{"compound": "MoO2Cl2* on CH3-precovered Mo(321), 7.2 CH3 nm⁻²", "system": "1.11 nm² cell", "method": "rev-vdW-DF2", "remark": "this method missed its lab check on clean surfaces; the layer rearranges into a higher form than its reference, and a lower one may exist; the search may have missed a lower arrangement of the layer", "E_ad (negative = bound) [eV]": -3.77}
{"compound": "a 3-layer stack of H-MoTe2 in AbA BcB AbA stacking", "system": "sites lettered from the bottom, anions in capitals", "method": "optB86b-vdW", "remark": "not checked against measurements", "lattice constant set equal to that of the freestanding monolayer [Å]": 3.518, "layer-layer binding energy per vdW interface [meV/Å²]": 24.83, "potential step (top vacuum minus bottom vacuum) [mV]": 0.0, "OOP 2D polarization (positive when pointing up) [pC/m]": 0.000}
{"compound": "Si–O bond cleavage in SiF3-OSiH3 (SiO2 cluster model) by OH⁻ and N(CH3)4⁺ in aqueous solution", "system": "3 further explicit waters, etchant at 1 mol/L, its parts already together, associative path", "method": "ωB97M-V/C-PCM//B3LYP-D4", "remark": "this method missed its lab check", "overall free-energy barrier ΔG‡ (25 °C, largest climb from the reactants or any earlier minimum) [kJ mol⁻¹]": 71.3, "log10 of the pseudo-first-order Eyring rate constant per bond in s⁻¹ at 25 °C and 1 mol/L preassociated etchant": 0.3}
{"compound": "tricarbonyl(1,3-cyclohexadiene)ruthenium adsorbed on Ru(0001), with a full layer of H in fcc hollows", "system": "coverage 0.99 per nm², intact", "method": "r²SCAN+rVV10", "net Bader charge of the adsorbate [e]": -0.01, "ΔΦ [eV]": -0.12}
{"compound": "Al", "space_group": "Fm-3m", "system": "Fe on Al's site at the 1/2⟨110⟩ edge dislocation, Burgers vector 1/2⟨110⟩, line along ⟨112⟩, glide plane (111), one defect per 9.8 Å of line", "method": "RPBE on PBEsol geometries", "remark": "the same calculation in r2SCAN missed its lab check", "binding energy to the dislocation (positive = attractive) [eV]": 0.26}
{"compound": "single adatom of Ru on the Cu(111) substrate capped with one pseudomorphic Pd layer", "method": "PBEsol", "remark": "the same calculation in r2SCAN+rVV10 missed its lab check on metal adatoms; a lower site may have been missed; the adatom is metastable, as it's lower once it enters or rearranges the surface; the adatom is partly embedded, or the surface buckles under it; the added element's arrangement is assumed", "ΔE_ads from the free atom (negative = exothermic) [eV]": -4.198}
{"compound": "breaking of the Si–H bond in SiF3-H by aqueous OH⁻", "system": "3 further explicit waters, etchant at 1 mol/L, associative path", "method": "ωB97M-V/C-PCM//B3LYP-D4", "remark": "this method missed its lab check; the change with temperature is unreliable", "log10 of the Eyring rate constant per bond (s⁻¹) at 80 °C and 1 M etchant": -3.7}
{"compound": "clean tungsten (110) surface", "system": "reaction AlCl3 → AlCl2* + Cl* at a full inhibitor layer of butanethiol (bound by BuSH → C4H9* + S* + ½ H2; 2.7 per nm²), less one molecule per cell,, 1.48 nm² cell, gas at 10 Pa", "method": "transition-state theory on optB88-vdW//r²SCAN+rVV10", "remark": "not checked against measurements; an upper limit; other bonds change too; with estimated vibrations", "log10 of net reaction events per site per second at 150 °C, disregarding competing reactions": 4.3, "log10 of net reaction events per site per second at 250 °C, disregarding competing reactions": 4.3, "log10 of net reaction events per site per second at 350 °C, disregarding competing reactions": 4.3}
{"compound": "[TaF7]2− in water", "system": "capped trigonal prismatic, singlet", "method": "ωB97M-V/SMD//B3LYP-D4 with no outer waters", "ε_HOMO [eV]": -11.621, "lowest virtual orbital energy ε_L (possibly a diffuse state) [eV]": 1.148, "continuum solvation energy [kJ mol⁻¹]": -817.2, "dipole moment μ about the centre of mass [D]": 1.19}
{"compound": "the reaction SiH2F* → SiH2* + F* on Si-terminated hexagonal MoSi2(10-11)", "method": "harmonic transition-state theory on RPBE//rev-vdW-DF2", "remark": "the surface itself rearranges; further bonds break past the saddle", "log10 of the reverse rate constant in s⁻¹ at 300 °C, per site at unit coverages": 8.7}
{"compound": "clean Si(001)-(2×1) surface", "system": "band of the rock of SiH2 bonded to Cl and Si (mixed with the motion of the slab's own bonds; one mode per cell) at the reacting site after the step SiH3Cl(g) → SiH2Cl* + H* (at the two atoms of one dimer (bare Si and bare Si)), 2.4 nm² cell", "method": "r²SCAN+rVV10", "remark": "the product may have lower forms", "weight of the assigned motion in the band [%]": 65}
{"compound": "amorphous HfO2 with 6.7 OH/nm²", "system": "reaction O-H* + HfCp(NMe2)3 → O-Hf(C5H5)(NMe2)2* + HNMe2 (HfCp(NMe2)3 = (cyclopentadienyl)tris(dimethylamido)hafnium) at a full inhibitor layer of acetic acid (bound by AcOH + OH* → C2H3O2* + H2O; 6.7 per nm²), less one molecule per cell,, 1.19 nm² cell", "method": "HSE06-D3(BJ)//r²SCAN+rVV10", "remark": "not checked against measurements; a surface atom is drawn up, over an unknown barrier; one patch of a glass that a learned potential made; other bonds change too", "ΔE, separated reactants → adsorbed products [eV]": -0.80}
{"compound": "C dangling bond (three Si back bonds) near the interface of SiO2 with the polar faces of 4H-SiC", "system": "0.8 Å into the 4H-SiC from interface 2, the C face, (000-1), of 4H-SiC against SiO2, total charge 0, reaction: C-H + H′2 → C-H′ + HH′", "method": "r²SCAN + transition-state theory with a kT/h prefactor", "remark": "one path at one site in one model; the same calculation in HSE06 missed its lab check", "log10 of the ZPE-corrected forward rate constant in s⁻¹ at 125 °C": -32.1, "log10 of the ZPE-corrected forward rate constant in s⁻¹ at 400 °C": -13.5, "log10 of the reverse-reaction rate per second with zero-point vibrational energy correction, 125 °C": -32.2, "log10 of the reverse-reaction rate per second with zero-point vibrational energy correction, 400 °C": -13.5}
{"compound": "amorphous InGaZnO4", "system": "In atom (bonded to 6 O; 2.49 Å from the defect) at interstitial H (charge -1; as H on metal; nearest metals Ga at 1.6 Å, In at 2.5 Å, In at 2.8 Å, In at 3.1 Å and Ga at 3.2 Å)", "method": "HSE06 on r²SCAN geometries", "remark": "such values missed their lab check, which had only other elements; a learned potential made the glass; usually not the lowest form at this charge", "C_Q(¹¹⁵In) [MHz]": -217}
{"compound": "α-cristobalite SiO2(101) with 4.9 single silanols per nm²", "system": "etch step (*O)2(*S)SiF + HF(g) + HF(g) → (*O)2SiF2 + *SH + HF(g) (HF breaking the Si-S back bond, with a second HF as the proton's relay; S in place of one of the site's O neighbours), 1.63 nm² cell", "method": "rev-vdW-DF2//r²SCAN+rVV10", "remark": "r2SCAN+rVV10 missed its lab check on barriers", "activation energy E_a with respect to the adsorbed reactant state [eV]": 1.26, "E_TS (relative to separated reactants) [eV]": 0.21, "reverse activation barrier with respect to the adsorbed final state [eV]": 0.42}
{"compound": "clean (010)-oriented NiSi surface (Pnma convention, b shorter than a and c)", "system": "surface Ni atom (bonded to 4 Si, and to Ga of the adsorbate; 0.1 Å below the adsorbate-free surface's top heavy atom) beside reacted GaMe3 (split into CH3Ga (on Ni and Si) and 2 × CH3 (on Si)), coverage 0.89 per nm²", "method": "r²SCAN+rVV10", "remark": "the thin slab distorts; the surface is metastable, as it has a lower form; other products may be lower", "minimum Ni–Si bond length [Å]": 2.23, "d_max(Ni–Si) [Å]": 2.26, "nickel–gallium bond distance to the adsorbate [Å]": 2.45}